{"compound": "MgZnO2", "space_group": "Pmc21", "system": "Pb on Zn's site, an ordered alloy", "method": "hybrid DFT (HSE06)", "distance from the Pb atom to its nearest neighbour, O (charge +2) [Å]": 2.05, "displacement of the Pb atom from the lattice site (charge +2) [Å]": 0.08, "distance from the Pb atom to its nearest neighbour, O (charge +1) [Å]": 2.17, "displacement of the Pb atom from the lattice site (charge +1) [Å]": 0.03, "distance from the Pb atom to its nearest neighbour, O (charge 0) [Å]": 2.27, "displacement of the Pb atom from the lattice site (charge 0) [Å]": 0.02}
{"compound": "6L MoS2 (AbA/BcB/CaC/AbA/CaC/AbA)", "system": "sites labeled bottom to top, uppercase for anions and lowercase for cations", "method": "optB86b-vdW", "remark": "not checked against measurements", "valence band maximum relative to the vacuum above [eV]": -5.527, "conduction band minimum relative to the vacuum above [eV]": -4.603}
{"compound": "a-InGaZnO (In:Ga:Zn = 1:4:1)", "system": "O atom (bonded to 3 Ga; 2.11 Å from the defect) at an O vacancy holding two H (charge +2; as one H on metal and a hydroxyl; the missing O was bonded to 2 Ga and 1 Zn; nearest metals Ga at 1.8 Å, Ga at 1.9 Å, Zn at 2.6 Å, Ga at 2.9 Å and Ga at 3.7 Å)", "method": "LAK on r²SCAN geometries", "remark": "such values missed their lab check; a learned potential made the glass", "quadrupole coupling C_Q of ¹⁷O [MHz]": 5.00}
{"compound": "MgCl2(10-14)", "system": "reaction Mg* + 2 Cl* + Htfac(g) → Mg vacancy + MgCl(tfac)(g) + HCl(g) (tfac = trifluoroacetylacetonate) at a top Mg atom (originally bonded to 5 Cl), periodic surface cell, 1.56 nm² in area", "method": "HSE06-D3(BJ)//r²SCAN+rVV10", "remark": "r2SCAN+rVV10 missed its lab check on which materials etch", "overall reaction energy per atom removed [eV]": 2.85}
{"compound": "h-BN", "space_group": "P63/mmc", "system": "C on B's site next to C on N's site, at the measured lattice, charge -1, spin 1/2, about C2v symmetry, nucleus: B with 3 N at 1.44 to 1.45 Å, 2.49 Å from the atom with the most spin, mean of 2 alike", "method": "DD-PBE0 on HSE06 geometries", "isotropic ¹¹B hyperfine coupling a [MHz]": 3.37, "axial ¹¹B hyperfine coupling b (A∥ = a + 2b) [MHz]": 2.30, "quadrupole coupling eQVzz/h of ¹¹B [MHz]": 3.44, "net spin on the atom (in its Voronoi cell) [electrons]": 0.037}
{"compound": "VSi2 (vanadium disilicide)", "space_group": "P6_222", "system": "C40 phase, pure shear stress on the (0001) plane in the [01-10] direction", "method": "DFT-PBEsol", "true shear stress (at 1.4% shear strain) [GPa]": 1.95, "true shear stress (at 3.5% shear strain) [GPa]": 4.86, "true shear stress (at 7% shear strain) [GPa]": 9.64, "true shear stress (at 10.5% shear strain) [GPa]": 14.2, "true shear stress (at 14% shear strain) [GPa]": 18.4, "true shear stress (at 17.5% shear strain) [GPa]": 21.7}
{"compound": "TiN", "space_group": "Fm-3m", "system": "ordered alloy with Ir on 1 of 8 Ti sites, neutral Ti7IrN8 cell of symmetry Fm-3m, in tension along [100], other stresses relaxed", "method": "DFT (r2SCAN)", "true tensile stress (at 12.5% tensile strain) [GPa]": 16.8, "true tensile stress (at 15% tensile strain) [GPa]": 20.2, "true tensile stress (at 17.5% tensile strain) [GPa]": 22.8, "true tensile stress (at 20% tensile strain) [GPa]": 24.3, "true tensile stress (at 22.5% tensile strain) [GPa]": 24.8, "true tensile stress (at 25% tensile strain) [GPa]": 24.7}
{"compound": "product complex of the gas-phase ligand exchange MoOF4 + Al(N(CH3)2)3 → MoO(N(CH3)2)F3 + Al(N(CH3)2)2F", "system": "S = 0", "method": "ωB97M-V//ωB97X-D3(BJ)", "remark": "not checked against measurements", "enthalpy at 298 K relative to the separated reactants [kJ/mol]": -223.6}
{"compound": "aqueous conversion of [Hf(C5H7O2)2(OH)2(H2O)] (pentagonal bipyramidal, singlet, ligand bound by 4 carbonyl O) to [Hf(C5H7O2)2(OH)2] (octahedral, singlet, ligand bound by 4 carbonyl O)", "system": "balanced by liquid water; ligand, in any protonation state: acetylacetonate", "method": "ωB97M-V/SMD//B3LYP-D4 with no outer waters", "remark": "not checked against measurements", "standard Gibbs energy change at 25 °C [kJ/mol]": -15.3}
{"compound": "clean β-Mo2N(001)", "system": "ordered monolayer of the thiol C12H26S (R-SH → RS* + ½ H2, R = dodecyl), 5.54 molecules/nm², 1 per cell", "method": "optB88-vdW on rev-vdW-DF2 geometries", "remark": "not checked against measurements; r2SCAN+rVV10's magnetism here may be an artefact; noisy by about 0.05 eV", "work function of the uncoated surface [eV]": 4.15}
{"compound": "diamond cubic silicon", "space_group": "Fd-3m", "system": "complex of an interstitial F atom and an interstitial C atom, net magnetization 1 μB (q = 0), 0 μB (q = -1)", "method": "DFT (r2SCAN)", "remark": "such values missed their lab check", "emission width at 0 K (electron capture at charge 0) [eV]": 0.12, "emission width at 0 K (hole capture at charge -1) [eV]": 0.13}
{"compound": "single V atom on freestanding GaS monolayer with one S vacancy in the top S layer", "system": "at the site with the largest binding energy", "method": "r²SCAN+rVV10", "height above the sheet's mid-plane [Å]": 0.06, "Bader charge of V [e]": 0.79, "Hirshfeld moment of V [μB]": 0.93, "net spin moment [μB]": 1, "shortest V-Ga distance [Å]": 2.40, "shortest V-S distance [Å]": 2.57}
{"compound": "HCHO(ads) on Mo(110) with an initial EtCp coverage of 2.3 per nm²", "system": "slab area 1.75 × 10⁻¹⁴ cm² per cell", "method": "r²SCAN+rVV10//rev-vdW-DF2", "remark": "the same calculation in rev-vdW-DF2 missed its lab check on clean surfaces", "adsorption energy (negative if bound) [eV]": -2.67}
{"compound": "AlIn3As4", "space_group": "P-43m", "system": "substitutional Be on the Al site, alloy with ordered site occupancies", "method": "r²SCAN+rVV10 with HSE06 band edges + a hydrogenic model with r²SCAN's band mass", "remark": "spin-orbit coupling matters here, and is left out; this method missed its lab check", "transition level above valence band (0/-1) [eV]": 0.04, "transition level below conduction band (0/-1) [eV]": 0.99}
{"compound": "sapphire (aluminum oxide)", "system": "complex of substitutional N on the O site and substitutional Ga on the Al site, charge 0, spin 1/2, about C1 symmetry, nucleus: Ga with 1 N at 1.89 Å and 5 O at 1.90 to 2.09 Å, part of the defect, 1.89 Å from the atom with the most spin", "method": "hybrid DFT (HSE06)", "remark": "the isotropic part lacks core polarization", "isotropic ⁶⁹Ga hyperfine coupling a [MHz]": -86.0, "axial ⁶⁹Ga hyperfine coupling b (A∥ = a + 2b) [MHz]": 4.19}
{"compound": "monoclinic HfO2(001) on amorphous SiO2", "system": "O atom (bonded to 2 Si at 1.61 to 1.67 Å with an angle of 131°; 3.4 Å from the defect's centre; 2.7 Å into the amorphous SiO2 from the interface) at an O vacancy with added 2 F (charge 0; 0.1 Å into the amorphous SiO2 from the interface) in a stack", "method": "HSE06 ΔSCF", "remark": "atoms' shifts narrowly missed their lab check; one small model of the interface; atoms move off their sites", "core-level O 1s binding-energy shift (relative to the same atom without the defect) [eV]": -0.03}